Simulation summary

## CH3CC(ads) → CH2CC(ads) + H(ads) on Si-terminated IrSi(011) (axes b < a < c)
r²SCAN+rVV10//rev-vdW-DF2 results
remark: the same calculation in rev-vdW-DF2 missed its lab check
E_TS − E_IS, with the adsorbed reactant as initial state: 1.53 eV

## hydrogenated amorphous silicon carbonitride (SiCN:H) with 39% H (modelled as Si36N22C28H54), reaction Si-CH3 + CH3OH → Si-OCH3 + CH4 of one molecule with one Si-CH3 bond, at one 1.87 Å bond picked as typical, with the attacked Si bonded to 1 H and 3 C, and the leaving C to 3 H and 1 Si at angles of 105°, 113° and 114° to the bond
PBE0-D3(BJ) on r²SCAN+rVV10 geometries results
remark: the same calculation in r2SCAN+rVV10 missed its lab check on reaction energies; the glass is a bond-switching model
reaction energy (relative to the gas-phase molecule and pristine glass, by-product in the gas phase, negative if exothermic): -1.18 eV

## AuAl (P21/m, no. 11), off-center O on the Au site, the 2e Au site whose nearest neighbor is Al at 2.61 Å, cell with β = 92°
r2SCAN results
defect relaxation volume (240-site supercell): -4.7 Å3
nearest defect atom–Al distance: 1.80 Å
off-center displacement of the O defect atom: 1.32 Å
net atomic charge of the O defect atom from Bader analysis: -1.80 e

## monoclinic HfO2(001) sandwiched between TaN(001) electrodes, N atom (bonded to 4 Ta at 2.18 to 2.32 Å and 1 Hf at 2.27 Å; in the electrode's outer plane) in a stack
r²SCAN ΔSCF results
remark: atoms' shifts narrowly missed their lab check; one small model of the interface; the stack has a lower, rebuilt form
N 1s XPS peak position in binding energy (E_F = 0, calibrated to one measured peak): 397.40 eV
N 1s core-level shift relative to the mean binding energy inside the electrode: -0.31 eV

## amorphous Si2N2O (1.7 NH2/nm², 3.4 OH/nm², 3.4 NH/nm²), reaction O-H* + MoCl5 → O-MoCl4* + HCl at a full inhibitor layer of (dimethylamino)trimethylsilane (bound by SiMe3(NMe2) + H* → SiC3H9* + C2H7N; 2.5 per nm²), less one molecule per cell,, 1.18 nm² cell, gas at 10 Pa
transition-state theory on r²SCAN+rVV10 results
remark: not checked against measurements; an unconfirmed saddle; its edge-sharing tetrahedra may be unusually reactive; one patch of a glass that a learned potential made; the slab has a lower form; with estimated vibrations
log10 of the net turnover frequency in s⁻¹ at 250 °C, neglecting competing reactions: -1.9
log10 of the net turnover frequency in s⁻¹ at 400 °C, neglecting competing reactions: -2.3
log10 of the net turnover frequency in s⁻¹ at 550 °C, neglecting competing reactions: -2.4

## otherwise hydrogen-covered In0.25Ga0.75N(0001) surface, reaction NH2* + H* → NH3(g) (recombinative desorption) at two neighbouring top atoms (Ga-NH2 and Ga-H), H on three top atoms in four, 1.11 nm² cell
transition-state theory on r²SCAN+rVV10 results
remark: this method missed its lab check on barriers; one random arrangement of the alloy; the products lie above the transition state
common logarithm of the reaction rate constant over the barrier (s⁻¹) at T = 700 °C: 6.1
common logarithm of the reaction rate constant over the barrier (s⁻¹) at T = 900 °C: 7.3
common logarithm of the reaction rate constant over the barrier (s⁻¹) at T = 1100 °C: 8.2

## germanium at the [1-10] tilt Σ3 (112) symmetric coincidence-site-lattice grain boundary in BCC Mo, one solute atom per 0.73 nm²
r2SCAN results
remark: this method missed its lab check
energy change on moving the solute from a substitutional site in bulk Mo to the most stable segregation site: -0.26 eV

## an adlayer of atomic Ti on Si/Ti-terminated Ti5Si3(0001), 1.44 nm² cell
optB88-vdW//rev-vdW-DF2 results
remark: not checked against measurements
mean energy of formation per adsorbate from Ti(s) at 0.7 per nm²: 0.03 eV

## amorphous 2:2:1 indium-gallium-zinc oxide, O atom (bonded to 1 In, 1 Ga and 2 Zn at 1.80 to 2.31 Å), defect-free, quenched sample 8
LAK on r²SCAN geometries results
remark: such values missed their lab check; a learned potential made the glass
¹⁷O C_Q: -3.22 MHz

## SiC (F-43m), recoiling C atom, bonded to 4 Si, 184-atom cell at 0 K, kicked about 3° off [111], 68° from pointing at a bonded neighbour, on a line that passes 1.6 Å from the Si atom 3.2 Å ahead, one trajectory after a recoil of 22.6 eV
r²SCAN molecular dynamics results
number of surviving C vacancies: 1
number of surviving Si vacancies: 0.00
number of displaced atoms remaining (interstitial, off-site or antisite): 2
N_repl (same-species replacements): 0.00
distance between the initial and final positions of the primary knock-on atom (PKA): 5.8 Å

## Ta (Im-3m, no. 229), under a constant hydrostatic pressure of 8 GPa, in shear on (112) along [-1-11], other stresses relaxed, stress and strain counted from the hydrostatic state
r2SCAN results
remark: past the first instability in r2SCAN
bond length d of the most stretched Ta–Ta pair at a shear strain of 17.5%: 3.557 Å
bond length d of the most stretched Ta–Ta pair at a shear strain of 19.5%: 3.592 Å
bond length d of the most stretched Ta–Ta pair at a shear strain of 21%: 3.620 Å
bond length d of the most stretched Ta–Ta pair at a shear strain of 22.8%: 3.652 Å
bond length d of the most stretched Ta–Ta pair at a shear strain of 24.5%: 3.685 Å

## W atom at the [1-210]-axis symmetric tilt grain boundary on the (10-11) plane of hcp Ru, one solute atom per 0.66 nm²
r2SCAN results
remark: not checked against measurements
energy change on moving the solute from a substitutional site in bulk Ru to the free-surface site where cleavage leaves it: 0.30 eV

## Pt(CH3)2(CO) + Si2H6 → Pt(SiH3)2(CH3)2(CO) (gas phase, oxidative addition)
ωB97X-D3(BJ) results
remark: a species has a lower, rearranged form; the bond is only partly broken in the product
entropy change of the reaction at 298 K and 1 bar: -174.0 J/(mol K)
zero-point vibrational energy contribution to the heat of reaction: 10.5 kJ mol⁻¹

## gaseous tetrakis(diethylamido)titanium (Ti(NEt2)4), Ti atom (bonded to 4 N), isolated molecule
RPBE ΔSCF on r²SCAN+rVV10 geometries results
remark: its calibration, in a metal, may not carry over; less sure for a transition metal in a compound
E_B(Ti 2p3/2) (E_vac = 0, calibrated to one experimental line): 460.17 eV

## amorphous In-Ga-Zn oxide (In:Ga:Zn = 3:1:1), metal atom (of those within 4 Å) whose 1s level changes most at an O vacancy (charge +2)
HSE06 ΔSCF on r²SCAN geometries results
remark: not checked against measurements; a learned potential made the glass; without the cell's charged background, about 0.2 eV higher per unit of positive charge; some sites include a lasting rearrangement of the glass
avg. ΔBE(Zn 2p) (5 Zn sites, vs. mean Zn BE of the defect-free film): 0.67 eV
min. ΔBE(Zn 2p) (5 Zn sites, vs. mean Zn BE of the defect-free film): 0.43 eV
highest Zn 2p core-level shift among 5 Zn sites, relative to the mean Zn 2p binding energy of the defect-free film: 1.05 eV

## regular As-As bond with added H near the interface of Al2O3 on As-terminated In0.5Ga0.5As(001), 1.2 Å into the In0.5Ga0.5As from interface 1, the upper As-terminated (001) face of In0.5Ga0.5As against Al2O3
HISS results
remark: one site in one model; shallow levels aren't counted; includes a wider rearrangement of the stack
charge state stable throughout the band gap of In0.5Ga0.5As: 1 e

## single W atom on freestanding 1T-PtS2 monolayer with one S vacancy in the top S layer
r²SCAN+rVV10 results
remark: not checked against measurements; a trap on the path costs more to leave; from below, a trap on the path costs more to leave; assumes that the spin changes freely
through-layer migration barrier for an atom landing on the upper face, relative to its landing site: 2.66 eV
ΔE‡ for upward passage through the sheet, relative to the landing site on the lower face: 0.40 eV

## reaction Al(CH3CH(CH2)CH3)(N(CH3)2)* → Al(N(CH3)2)* + CH3CH(CH2)CH3* on Al/Sc-terminated Al3Sc(111)
r²SCAN+rVV10//rev-vdW-DF2 results
remark: this method puts whole depositions too far uphill
ΔE_r (each adsorbed species calculated separately): 0.56 eV

## single Zn interstitial in densified amorphous SiO2, charge 0, mean over cells' lowest sites
r2SCAN results
remark: the glass is a bond-switching model
Q_B(Zn): 0.47 e
net spin moment: 0 Bohr magnetons

## α-quartz SiO2, P–C defect pair (P_Si–C_O), charge +1, spin 1, about C1 symmetry, nucleus: O with 2 Si at 1.61 to 1.62 Å, 2.7 Å from the atom with the most spin
HSE06 results
site-projected net spin of p character (PAW sphere): 0.025 electrons

## tetragonal Nb4N3, r2SCAN structure
LAK results
v_F (Fermi-surface average): 6.61 ×10⁵ m/s

## amorphous 3:2:1 indium-gallium-zinc oxide, O atom (bonded to 3 In and 1 Zn at 1.99 to 2.27 Å), defect-free, quenched sample 2
r²SCAN with semicore states results
remark: such values missed their lab check; a learned potential made the glass
¹⁷O C_Q: 1.75 MHz

## the reaction H2* → 2 H* on Al-terminated RuAl(100) precovered with 14.9 F per nm², 1.07 nm² cell
rev-vdW-DF2 results
remark: not checked against measurements; the surface itself rearranges
ΔE_r (each adsorbed species calculated separately): -0.75 eV

## the 180° domain wall on (010) in polar orthorhombic (Pca21) Hf0.5Zr0.5O2, with the tetragonal pattern reversed and the polar layers shifted by half a cell, cations ordered in planes that alternate along c
r2SCAN results
remark: not checked against measurements
polarization step across the wall, oxygen staying in its cation tetrahedron: 103.7 μC/cm²

## Si(111) with every top Si atom bearing a single H, etch step (*Si)SiF3 → *SiF + SiF2(g) (SiF2 leaving; once the site has reacted with 2 HF), 1.15 nm² cell
HSE06-D3(BJ)//r²SCAN+rVV10 with a CCSD(T) cluster correction results
remark: r2SCAN+rVV10 missed its lab check on barriers
activation energy barrier: 2.57 eV
energy barrier of the back reaction from the adsorbed products: 0.95 eV

## thermal ALD of RhSi on Si-terminated MnP-type RhSi(011) (axes b < a < c) from Rh(CH2CHCH2)3, then Si2H6, doses: 10 Pa for 2 s then 100 Pa for 10 s, with 5 s purges
a mean-field microkinetic model on optB88-vdW//rev-vdW-DF2 (worse than guessing on published processes) results
remark: this model missed its lab check; growth from the precursor alone may be false; the precursor already loosens a ligand as it lands; the model has no sink for the precursor's carbon, so any that stays limits growth; unlimited, CVD-like growth from an endless supply of gas, with solid C favoured
net areal density of Rh atoms added per cycle at 400 °C: 6.2 atoms/nm²
net areal density of Si atoms added per cycle at 400 °C: 8.3 atoms/nm²

## an adatom of Cl on free-standing monolayer 1T-HfS2
r²SCAN+rVV10 results
lowest-energy charge state for a mid-gap Fermi level: -1 e

## short-circuited metal-insulator-metal stack of hexagonal wurtzite AlN(0001) with VO2-terminated SrVO3(001) on both sides, 8 cation planes thick, cubic perovskite SrVO3 strained to fit the film, abrupt single-domain model
RPBE on r²SCAN+rVV10 geometries results
remark: not checked against measurements; an electrode reconstructed; sensitive to spin
internal electric field along the film normal (positive along the polarization): -9.0 MV/cm

## TiB2 (P6/mmm, no. 191), vacancy-assisted Si migration, on Ti's site, paired with a vacancy of Ti, rich limits set by the pure elements or spontaneous vacancies, ignoring other compounds
optB86b-vdW on r²SCAN geometries results
remark: the same calculation in r2SCAN missed its lab check; may not be converged with the cell's size; an upper bound; diffusion in real samples may be far faster
E_a for diffusion, equilibrium c_v, Ti-rich: 9.37 eV
E_a for diffusion, equilibrium c_v, B-rich: 6.08 eV

## HfZrO4 (Pc), F on O's site next to a vacancy of O, polar orthorhombic phase, Hf and Zr in alternate (001) planes, charge 0, spin 1/2, on the O site with 2 Hf and 1 Zr at a mean 2.11 Å and the O site with 2 Hf and 2 Zr at a mean 2.19 Å, about C1 symmetry, nucleus: Hf with 6 O at 2.07 to 2.38 Å, 3.27 Å from the atom with the most spin
DD-PBE0 on HSE06 geometries results
local spin population from Voronoi analysis: 0.141 electrons

## amorphous Si3N4 with surface densities of 4.3 NH2 and 4.3 NH per nm², (2,4-dimethylpentadienyl)(ethylcyclopentadienyl)ruthenium adsorbed on a full inhibitor layer of acetic acid (bound by AcOH + NH2* → C2H3O2* + NH3; 4.3 per nm²), less one molecule per cell,, 1.16 nm² cell, gas at 10 Pa
transition-state theory on ωB97M-V//r²SCAN+rVV10 results
remark: not checked against measurements; one patch of a glass that a learned potential made; the slab has a lower form; with estimated vibrations
log₁₀ of the equilibrium fractional surface coverage of the undissociated molecule at 250 °C, reactions excluded: -4.7

## aqueous cleavage of the Ga-O bond of Ga(OH)2(H2O)-OZn(OH)(H2O)2 (a cluster model of an oxide of In, Ga, Zn or Sn, such as IGZO or ITO) by HF with H3O⁺, 3 further explicit waters, etchant at 1 mol/L, its parts already together, a path on which the metal first binds the new group
PBE0-D3(BJ)/SMD//B3LYP-D4 results
remark: this method missed its lab check; the metal has fewer neighbors than in many solids, so may react far more easily than its film; the metal may hold too few waters; ωB97M-V's barriers on metals are below measured ones; forms with a further bridge, which can be much lower, were left out
Δ‡G at 25 °C (greatest increase from the reactants or any preceding local minimum): 57.7 kJ mol⁻¹
log10(k_Eyring/s⁻¹) per bond at 25 °C with 1 mol/L pre-associated etchant: 2.7